{"compound": "amorphous carbon-doped silicon oxide (SiCOH) with a methyl/Si molar ratio of one third (represented by Si30C10O55H30)", "system": "reaction Si-O + H2 → Si-H + H-O of one molecule with one Si-O bond, for one representative 1.61 Å Si–O bond, attacked Si coordinated by 4 O, leaving O by 2 Si, Si–O–Si angle 142°", "method": "rev-vdW-DF2 on r2SCAN+rVV10 geometries", "remark": "the same calculation in r2SCAN+rVV10 missed its lab check on reaction energies; the glass is a bond-switching model", "ΔE_rxn (vs. free molecule + empty glass, negative = favourable) [eV]": 1.28}
{"compound": "the reaction SiCl2CH3* → CH3* + SiCl2* on Ni/Si-terminated NiSi(111)", "method": "RPBE//rev-vdW-DF2", "remark": "not checked against measurements", "energy change of the surface reaction, each species adsorbed on its own [eV]": -0.39}
{"compound": "methyl-terminated OSG (SiCOH) with Me/Si = 1.0 (Si22C22O33H66 cell)", "system": "reaction Si-O + NH3 → Si-NH2 + H-O of one molecule with one Si-O bond, one 1.65 Å bond screened for low saddle-point and product energies, nearest neighbours 3 O plus 1 C for the attacked Si and 2 Si for the leaving O, whose bond angle is 128°", "method": "r2SCAN on r2SCAN+rVV10 geometries", "remark": "the same calculation in r2SCAN+rVV10 missed its lab check on reaction energies; the glass is a bond-switching model", "ΔE_rxn (vs. free molecule + empty glass, negative = favourable) [eV]": 0.06}
{"compound": "the reaction SiCl* → Cl* + Si* on Ru(0001)", "method": "rev-vdW-DF2", "remark": "not checked against measurements", "energy change of the surface reaction, each species adsorbed on its own [eV]": -0.36}